{"compound": "monoclinic ZrO2", "space_group": "P21/c", "system": "Al on Zr's site next to Sc on Zr's site, charge -1, spin 1/2, about C1 symmetry, nucleus: Sc with 7 O at 2.06 to 2.37 Å, part of the defect, 2.37 Å from the atom with the most spin", "method": "DD-PBE0 on HSE06 geometries", "remark": "not checked against measurements; this charge is never the stable one", "scandium-45 quadrupole coupling constant (QCC) [MHz]": -17.9}
{"compound": "diamond(111), with one H on each top C atom", "system": "ordered monolayer of the alkene C6H12 (C-H* + R-CH=CH2 → C-CH2CH2R*, R = butyl), 3.65 molecules per nm², 1 per cell", "method": "optB88-vdW on rev-vdW-DF2 geometries", "remark": "not checked against measurements", "per-molecule reaction energy ΔEr (from the uncoated surface and gaseous reactant, ΔEr < 0 favorable) [eV]": -0.72}
{"compound": "Os", "space_group": "#194", "system": "freestanding 0.65-nm-thick (0001)-oriented thin film, 3 atomic layers, with 7.7 N atoms/nm² adsorbed in an ordered layer on the top face, 300 K, current along [1-100]", "method": "RPBE on rescaled r2SCAN geometries", "remark": "not checked against measurements", "Sharvin conductance per unit width with EF shifted by -0.2 eV [G₀/nm]": 9.28, "Sharvin conductance per unit width with EF shifted by -0.1 eV [G₀/nm]": 10.4, "Sharvin conductance per unit width with EF shifted by +0.1 eV [G₀/nm]": 10.4, "Sharvin conductance per unit width with EF shifted by +0.2 eV [G₀/nm]": 9.68}
{"compound": "clean Ge(100)-p(2×2) surface with asymmetric dimers", "system": "C atom (in C4H10AlO; bonded to 3 H and Al) of the adsorbed product of the step AlMe2(OiPr) → AlMe(OiPr)* + Me*, coverage 0.78 per nm²", "method": "r2SCAN on r2SCAN+rVV10 geometries", "remark": "the product may have lower forms", "Bader atomic charge q(C) in the electronic ground state [e]": -0.81, "q_Bader(C) with the core hole (hole charge included) [e]": -1.42, "Bader electrons gained by the adsorbate upon core-hole creation (overestimates the charge transfer)": 0.29}
{"compound": "bixbyite In2O3", "space_group": "#206", "system": "molybdenum–gallium complex (MoIn–GaIn), charge +1, spin 1, on the In site with 6 O at a mean 2.18 Å and the In site with 6 O at a mean 2.19 Å, about C1 symmetry, nucleus: In with 6 O at 2.16 to 2.27 Å, 3.38 Å from the atom with the most spin", "method": "HSE06 hybrid DFT", "CQ(¹¹⁵In) [MHz]": 180, "asymmetry of the EFG tensor": 0.24, "net unpaired spin inside the atomic Voronoi polyhedron [electrons]": 0.010, "s contribution to the site's PAW-sphere spin magnetisation [electrons]": 0.008, "integrated p spin density inside the atomic PAW sphere [electrons]": 0.003, "Nd↑ − Nd↓ in the atom's PAW sphere [electrons]": 0.001}
{"compound": "antipolar orthorhombic (Pbca) HfO2 with Gd on 6.25% of the cation sites and compensating vacancies on 1.56% of the O sites", "system": "clamped to the polar phase's (001) plane at +3% biaxial strain, in its own lowest orientation, one quasi-random Hf30Gd2O63 cell", "method": "DFT-LDA", "remark": "not checked against measurements", "ΔE vs. polar Pca21 film [meV per formula unit]": -29.5}
{"compound": "reaction in which H2O2 in water oxidizes the germanium–silicon bond of the SiGe model cluster GeH2(SiH3)-SiH3", "system": "2 further explicit waters, etchant at 1 mol/L, multistep oxidation", "method": "r2SCAN-D4/SMD//B3LYP-D4", "remark": "this method missed its lab check; the change with temperature is unreliable; ωB97M-V's barriers for Ge and SiGe are far above those from measured etch rates", "base-10 logarithm of the per-bond Eyring rate in s⁻¹ at 80 °C and an etchant concentration of 1 mol L⁻¹": -4.2}
{"compound": "gaseous Mo(MeCp)(CO)2", "system": "name: dicarbonyl(methylcyclopentadienyl)molybdenum", "method": "B2GP-PLYP-D3(BJ)//ωB97X-D3(BJ)", "remark": "this method's mean absolute error is over its lab check's limit", "adiabatic electron affinity [eV]": 1.85}
{"compound": "solid La(C12H22NO2)3 (C12H22NO2 has SMILES CCC(C=C([O-])C(C)(C)C)=NCCOC)", "system": "molecular crystal, space group P-1, 2 formula units per primitive cell, hypothetical packing copied from the Nd analogue", "method": "r2SCAN+rVV10//rev-vdW-DF2", "remark": "the same calculation in rev-vdW-DF2 missed its lab check on differences between like compounds", "sublimation energy excluding zero-point and thermal contributions [kJ/mol]": 192.8, "enthalpy of sublimation at 298 K, estimated as the static sublimation energy minus 2RT [kJ/mol]": 187.9}
{"compound": "nitrided SiO2 on the (11-20) face of 4H-SiC", "system": "N atom (bonded to 3 Si at 1.75 to 1.77 Å; 3.6 Å from the defect's centre; 0.9 Å into the 4H-SiC from the interface) at interstitial H (charge -1; 3.8 Å into the 4H-SiC from the interface) in a stack", "method": "PBEsol ΔSCF on HSE06 geometries", "remark": "atoms' shifts narrowly missed their lab check; one small model of the interface", "binding-energy separation between the N 1s core level and the 4H-SiC VBM (calibrated with one measured line) [eV]": 396.25}
{"compound": "Eu-doped monoclinic HfO2 (P21/c) with Eu on 18.8% of cation sites and charge-compensating vacancies on 4.69% of O sites", "system": "stress-free, one quasi-random Hf26Eu6O61 cell", "method": "DFT (PBEsol)", "remark": "not checked against measurements", "shortest axis of the pseudocubic unit cell [Å]": 5.190, "bpc (apc ≤ bpc ≤ cpc) [Å]": 5.212, "largest of the three pseudocubic cell lengths [Å]": 5.327}
{"compound": "bare β-Ga2O3(010)", "system": "ordered monolayer of the amine C8H19N (R-NH2 → RNH2*, R = octyl), 2.91 molecules per nm², 2 per cell", "method": "r2SCAN+rVV10 on rev-vdW-DF2 geometries", "remark": "not checked against measurements; the uncoated surface has a lower, rebuilt form; includes a rearrangement of the surface", "per-molecule reaction energy ΔEr (from the uncoated surface and gaseous reactant, ΔEr < 0 favorable) [eV]": -2.43}
{"compound": "Si", "system": "bismuth-vacancy complex (VSi–BiSi), in its lowest form at each charge", "method": "DD-r2SCAN", "remark": "the spin is unsure", "lowest eigenvalue of the elastic dipole tensor in charge state 0 (positive for lattice expansion) [eV]": -1.2, "middle principal value of the elastic dipole tensor Pij at q = 0 (positive = expands the crystal) [eV]": 2.1, "P1 in the 0 charge state (elastic dipole principal values ordered P1 ≥ P2 ≥ P3, positive for dilatation of the crystal) [eV]": 3.9}
{"compound": "MgZn7Se8", "space_group": "F-43m", "system": "Al on Mg's site, an ordered alloy", "method": "HSE06 hybrid DFT", "remark": "this method missed its lab check", "upper limit of the stable charge-state range [e]": 1, "lowest stable charge state [e]": 0.00}
{"compound": "amorphous In-Zn oxide (In:Zn = 1:2)", "system": "O atom (bonded to 1 In and 3 Zn; 3.10 Å from the defect) at an O vacancy holding two H (charge +2; as one H on metal and a hydroxyl; the missing O was bonded to 2 In and 1 Zn; nearest metals Zn at 1.9 Å, In at 2.0 Å, In at 2.0 Å, In at 3.2 Å and Zn at 3.9 Å)", "method": "r2SCAN meta-GGA", "remark": "such values missed their lab check; a learned potential made the glass", "¹⁷O quadrupolar coupling constant C_Q [MHz]": 2.65, "asymmetry ηQ of the quadrupole coupling tensor": 0.63}
{"compound": "amorphous oxide of In and Zn in the atomic ratio 2:1", "system": "In atom (bonded to 5 O and 1 H; to 6 O without the defect; 1.87 Å from the defect) at an O vacancy holding one H (charge +1; as H on metal; the missing O was bonded to 3 In; nearest metals In at 1.7 Å, In at 2.0 Å, In at 3.3 Å, Zn at 3.5 Å and In at 3.6 Å)", "method": "r2SCAN meta-GGA", "remark": "not checked against measurements; a learned potential made the glass; includes a lasting rearrangement of the glass; without the cell's charged background, about 0.2 eV higher per unit of positive charge; with the core hole its sign may differ", "initial-state In 1s binding energy relative to the average for indium in the defect-free film [eV]": 0.04, "initial-state In 1s core-level binding energy shift relative to the same atom in the defect-free structure [eV]": 0.11}
{"compound": "amorphous WO3", "system": "reaction W-O + H2S → W-SH + H-O of one molecule with one W-O bond, at one 1.7 Å bond picked for a low product, with the attacked W bonded to 4 O, and the leaving O to 1 W", "method": "transition-state theory on r2SCAN+rVV10", "remark": "not checked against measurements; a learned potential made the glass; other bonds change too; its cells are open ones, with large voids; the attacked bond doesn't fully break; no tunnelling or back reaction", "log10(A/s⁻¹) at 25 °C (ZPE term included in A)": 13.8, "log10(A/s⁻¹) at 400 °C (ZPE term included in A)": 12.9, "log10(A/s⁻¹) at 900 °C (ZPE term included in A)": 12.7}
{"compound": "reaction Ru(C6H6)(chd)* → Ru(C6H6)* + chd* on Ru(10-15) precovered with 5.9 NH per nm²", "system": "1.69 nm² cell, chd: 1,3-cyclohexadiene", "method": "harmonic transition-state theory on rev-vdW-DF2", "remark": "this method missed its lab check on clean surfaces' barriers; the layer rearranges into a higher form than its reference, and a lower one may exist; the barrier may be far too high, as the path may not begin at the reactant's lowest pose; the search may have missed a lower arrangement of the layer; DFT didn't follow the whole path; may be too fast, as any rise to the separated fragments isn't counted", "log10(k1/s⁻¹), forward step, T = 200 °C": 2.8, "log10(k1/s⁻¹), forward step, T = 300 °C": 4.5, "log10(k1/s⁻¹), forward step, T = 400 °C": 5.7}
{"compound": "GaP", "system": "hydrogen–vacancy complex (H_i–v_P), charge +1, spin 1/2, about Cs symmetry", "method": "PBEsol on HSE06 geometries", "remark": "this charge is never the stable one", "total spin-up minus spin-down population of the Ga atoms [electrons]": 0.60, "total spin-up minus spin-down population of the H atoms [electrons]": 0.11, "total spin-up minus spin-down population of the P atoms [electrons]": 0.29}
{"compound": "Ta4N3", "space_group": "#139", "system": "iron atom occupying a tantalum lattice site (FeTa), vacancy-ordered rock-salt structure, the lowest of the inequivalent sites", "method": "r2SCAN meta-GGA", "remark": "not checked against measurements; the ideal crystal is unstable in this method", "heat of solution of iron (references: bulk Fe and bulk Ta) [eV]": 1.33}
{"compound": "hexagonal La2O3", "system": "vacancy–germanium complex (VO–GeLa), charge +1, on the O site with 4 La at 2.37 to 2.45 Å, atom: Ge with 3 O at 1.90 to 1.92 Å, part of the defect", "method": "r2SCAN ΔSCF", "remark": "such values missed their lab check", "Ge 2p BE shift referenced to the germanium-on-lanthanum defect with charge +1 [eV]": -1.05, "initial-state contribution to the Ge 2p core-level shift relative to substitutional Ge on the La site in charge state +1 [eV]": -0.77, "core-hole screening contribution to the Ge 2p binding-energy shift with respect to substitutional Ge_La with charge +1 [eV]": -0.28}
{"compound": "Ga vacancy near the SiO2/GaN interface, polar faces", "system": "5.9 Å into the GaN from interface 1, the Ga face, (0001), of GaN against SiO2, at a site bonded to 4 N", "method": "HSE06 hybrid DFT", "remark": "one site in one model; the defect moves or rebonds away from this site; this method missed its lab check", "+2/0 CTL relative to the GaN VBM [eV]": 0.87, "EC − Et (+2/0, GaN) [eV]": 2.34, "+2/0 CTL referenced to the VBM of amorphous SiO2 [eV]": 1.88, "trap depth below the conduction band of amorphous SiO2, +2/0 transition [eV]": 5.59}
{"compound": "amorphous oxide of Ga and Zn in the atomic ratio 5:1", "system": "Ga atom (bonded to 4 O; 3.89 Å from the defect) at an O vacancy (charge +2; the missing O was bonded to 2 Ga and 2 Zn; nearest metals Ga at 2.2 Å, Ga at 2.4 Å, Zn at 2.5 Å, Zn at 2.8 Å and Ga at 3.4 Å)", "method": "r2SCAN meta-GGA", "remark": "such values missed their lab check; a learned potential made the glass", "⁷¹Ga quadrupole coupling constant (C_Q) [MHz]": 23.4, "asymmetry ηQ of the quadrupole coupling tensor": 0.34}
{"compound": "amorphous oxide of In and Ga in the atomic ratio 1:5", "system": "Ga atom (with a share of the trapped electrons; neighbours O at 1.89, 1.91 and 2.03 Å; nearest metal Ga at 2.44 Å; 2.77 Å from the defect) at interstitial H (charge -1; as a hydroxyl; nearest metals Ga at 2.2 Å, In at 2.6 Å, Ga at 2.8 Å, Ga at 2.8 Å and Ga at 3.1 Å)", "method": "LAK ΔSCF on r2SCAN geometries", "remark": "not checked against measurements; a learned potential made the glass; metals trap two of the electrons, and in HSE06 such forms are almost never as stable as charge +1; includes a lasting rearrangement of the glass; without the cell's charged background, about 0.2 eV higher per unit of positive charge", "XPS chemical shift ΔEb of the Ga 2p level relative to its mean in the defect-free film [eV]": -0.46}